Simulation summary

We ran r2SCAN+rVV10 with HSE06 band edges on TaAs₂(201̄)/BaMgF₄(010) (remark: this method failed a lab check: a barrier's change between two metals on one substrate) and found that its n-type barrier height is 4.32 eV and its p-type barrier height is 5.15 eV.
When Ag(100)/HfSiO₄(110) is calculated with r2SCAN+rVV10 with HSE06 band edges (remark: this method failed a lab check: a barrier's change between two metals on one substrate), the n-type barrier height is 2.07 eV and the p-type barrier height is 5.22 eV.
We ran r2SCAN with HSE06 band edges on a film of TaSi₂ on SiGe(110) and found that its n-type barrier height is 0.734 eV and its p-type barrier height is 0.300 eV.
We ran r2SCAN+rVV10 with HSE06 band edges on HfN(100)/CuBSe₂(101) (remark: this method failed a lab check: a barrier's change between two metals on one substrate) and found that its n-type barrier height is 1.07 eV and its p-type barrier height is 1.27 eV.